DFT results

- bixbyite In2O3 (space group Ia-3), Ga on In's site, charge +1, spin 1/2, on the In site with 6 O at a mean 2.18 Å, about C1 symmetry, nucleus: In with 6 O at 2.12 to 2.32 Å, 4.85 Å from the atom with the most spin: HSE (remark: the isotropic part lacks core polarization) ¹¹⁵In isotropic hyperfine constant -63.2 MHz, anisotropic ¹¹⁵In hyperfine interaction constant b (A∥ = a + 2b) 1.34 MHz